{"compound": "gaseous [GaH3]2", "system": "name: gallium trihydride dimer", "method": "ωB97M-V//ωB97X-D3(BJ)", "remark": "not checked against measurements", "adiabatic ionization energy (the cation is in loosely held pieces) [eV]": 8.94, "adiabatic electron affinity (the anion is rearranged) [eV]": 0.65, "anion vertical detachment energy (the anion is rearranged) [eV]": 2.91}
{"compound": "clean Ru(0001) surface", "system": "reaction MoCl5 → MoCl4* + Cl* at a full inhibitor layer of butanal (bound by butanal → C4H7O* + ½ H2; 3.8 per nm²), 1.57 nm² cell", "method": "rev-vdW-DF2//r²SCAN+rVV10", "remark": "not checked against measurements; the inhibitors move aside, over an unknown barrier", "reaction energy (from the separated reactants to the adsorbed products) [eV]": -1.91}
{"compound": "hydroxylated α-cristobalite SiO2(101) (single silanols, 4.9 OH/nm²)", "system": "Si atom (in C2H7OSi; bonded to O and 2 C, and to O of the surface) of the adsorbed product of the step O-SiMe2(NMe2)* + H2O → O-SiMe2(OH)* + HNMe2 (earlier: SiMe2(NMe2)2 binds at O-H and loses NMe2 as HNMe2), coverage 0.61 per nm²", "method": "r²SCAN+rVV10", "remark": "the product may have lower forms", "bond length Si-O [Å]": 1.66, "bond length Si-C [Å]": 1.85, "bond length Si-O (to the surface) [Å]": 1.63, "height above the adsorbate-free surface's top heavy atom [Å]": 1.5}
{"compound": "unsupported 6-cation-layer Hf0.5Zr0.5O2 (001) slab cleaved from the tetragonal P42/nmc phase", "system": "indexed on a 3.6 × 3.6 × 5.2 Å cell, Hf and Zr in alternate planes, with 1 × (O added as a peroxide) on each face per 26 Å² cell", "method": "LDA on r²SCAN+rVV10 geometries", "remark": "not checked against measurements", "surface energy (mean of both faces, relative to the crystal and free O2 at 0 K) [J/m2]": 1.44, "energy relative to the bulk monoclinic (P21/c) phase and free O2 at 0 K [meV per cation]": 468.3, "energy of the crystal that it was cut from relative to the bulk monoclinic (P21/c) phase [meV per cation]": 84.5, "energy change from the bare film (per O added as a peroxide, taking up O2, negative if favorable) [eV]": -0.423, "magnitude of the difference between its faces' vacuum levels [eV]": 0.00}